Computed values

Within DFT-LDA, the trigonal Ru3Ir2Co (10-10) surface (P-3m1) (6.9 Å film) is found to have an E_vac − E_F of 4.83 eV.
Within r2SCAN meta-GGA, the (11-20) surface of InVSe2 (P-6m2) (4.9 Å film) is found to have an E_vac − E_F of 4.79 eV.
A (001)-oriented slab of YPt4Ge (about 14 Å thick (on the ordered crystal's own axes), with Sc for the outermost Y) was studied in HSE06 hybrid DFT, where its E_vac − E_F equals 4.33 eV.
A two-dimensional structure of Nb3VTe8 was studied in HSE06 hybrid DFT (remark: not the ground state; doubtful: this k-mesh is coarse for a metal), where its E_vac − E_F equals 4.89 eV.
the rhombohedral Y4AuCu2Zn (10-10) surface (R-3m) (4.3 Å film) was studied in r²SCAN+SOC, where its E_vac − E_F equals 3.07 eV.
Within r2SCAN meta-GGA, Cd substituting for Sb in a sheet of Cu2Sb2S5 (1 in 8) (remark: doubtful) is found to have an E_vac − E_F of 6.00 eV.
Within HSE06 hybrid DFT, the monoclinic Pt7Sn3 (100) surface (C2/m) (22.8 Å film) is found to have an E_vac − E_F of 4.52 eV.
the tetragonal Mg8Bi (001) surface (I4/mmm) (8.9 Å film) was studied in HSE06 hybrid DFT, where its E_vac − E_F equals 3.79 eV.